Computed values

Formula; Case; Method; Remark; Result
bare Ru(0001); "reaction Ru(acac)2(CO)2 → Ru(acac)2(CO)* + CO* (Ru(acac)2(CO)2 = bis(acetylacetonato)dicarbonylruthenium) at a full inhibitor layer of acetic acid (bound by AcOH → C2H3O2* + ½ H2; 7.6 per nm²), 1.57 nm² cell"; r2SCAN+rVV10; "not checked against measurements; from a constrained structure, not a true saddle; its electronic state is in doubt; the inhibitors move aside, over an unknown barrier"; "ΔE‡ relative to the separated reactants 5.62 eV; activation energy from the adsorbed state 6.17 eV; change in transition-state energy on inhibition, inhibited minus uninhibited, most favourable site on each surface 9.44 eV"
Cu(111) (clean surface); "reaction [C6H6N]* + TiI4 → I* + [C6H6N]TiI3 at a full inhibitor layer of aniline (bound by aniline → C6H6N* + ½ H2; 5.4 per nm²), less one molecule per cell,, 1.48 nm² cell"; optB88-vdW//r2SCAN+rVV10; "not checked against measurements; a lower path may exist; from a constrained structure, not a true saddle"; "ΔE‡ relative to the separated reactants 1.91 eV; activation energy from the adsorbed state 2.56 eV"
amorphous HfO2 surface with an OH density of 6.7 nm⁻²; "reaction Hf(NMe2)4 → HfC8H24N4(H)* (in which the surface's O-H bond parts, with what it took from the surface in brackets; Hf(NMe2)4 = tetrakis(dimethylamido)hafnium) at a full inhibitor layer of butyl(dimethylamino)dimethylsilane (bound by SiMe2(nBu)(NMe2) + H* → SiC6H15* + C2H7N; 2.5 per nm²), less one molecule per cell,, 1.19 nm² cell"; r2SCAN+rVV10; "not checked against measurements; one patch of a glass that a learned potential made"; "ΔE‡ relative to the separated reactants -0.53 eV; activation energy from the adsorbed state 0.16 eV; ΔE_rxn (separated reactants → adsorbed products) -1.61 eV"
amorphous SiO2 surface with an OH density of 4.1 nm⁻²; "reaction Mo(MeCp)(CO)2(NO) → Mo(MeCp)(CO)(NO)* + CO (Mo(MeCp)(CO)2(NO) = dicarbonyl(methylcyclopentadienyl)(nitrosyl)molybdenum) at a full inhibitor layer of bis(dimethylamino)dimethylsilane (bound by SiMe2(NMe2)2 + H* → SiC4H12N* + C2H7N; 2.1 per nm²), 1.45 nm² cell"; rev-vdW-DF2//r2SCAN+rVV10; "not checked against measurements; an unconfirmed saddle; one patch of a glass that a learned potential made; the slab has a lower form"; "ΔE‡ relative to the separated reactants 1.67 eV; activation energy from the adsorbed state 2.39 eV; change in transition-state energy on inhibition, inhibited minus uninhibited, most favourable site on each surface 0.77 eV"
W(110) (clean surface); "reaction HfCp(NMe2)3 → C11H22HfN3* + H* (by C-H scission; HfCp(NMe2)3 = (cyclopentadienyl)tris(dimethylamido)hafnium) at a full inhibitor layer of butyltrihydroxysilane (bound by Si(nBu)(OH)3 → SiC4H11O3* + ½ H2; 5.4 per nm²), 1.48 nm² cell"; rev-vdW-DF2//r2SCAN+rVV10; "not checked against measurements; a surface atom is drawn up, over an unknown barrier; from a constrained structure, not a true saddle; its electronic state is in doubt"; "ΔE‡ relative to the separated reactants 9.60 eV; activation energy from the adsorbed state 10.07 eV; change in transition-state energy on inhibition, inhibited minus uninhibited, most favourable site on each surface 12.27 eV"
pristine TiN(100); "reaction [C5H4N]* + Mo(cht)(CO)3 → [C5H4N]Mo(cht)(CO)2* + CO (Mo(cht)(CO)3 = tricarbonyl(cycloheptatriene)molybdenum) at a full inhibitor layer of pyridine (bound by pyridine → C5H4N* + ½ H2; 4.5 per nm²), 1.78 nm² cell"; rev-vdW-DF2//r2SCAN+rVV10; "not checked against measurements; from a constrained structure, not a true saddle"; ΔE‡ relative to the separated reactants 5.35 eV
Al2O3 (amorphous, bare surface); "reaction Ru(tmm)(CO)3 → Ru(tmm)(CO)2* + CO (Ru(tmm)(CO)3 = tricarbonyl(trimethylenemethane)ruthenium) at a full inhibitor layer of aniline (bound by aniline → C6H6N* + H*; 2.7 per nm²), 1.11 nm² cell"; ωB97M-V//r2SCAN+rVV10; "not checked against measurements; an unconfirmed saddle; one patch of a glass that a learned potential made"; "ΔE‡ relative to the separated reactants 1.39 eV; activation energy from the adsorbed state 2.50 eV; change in transition-state energy on inhibition, inhibited minus uninhibited, most favourable site on each surface 1.55 eV"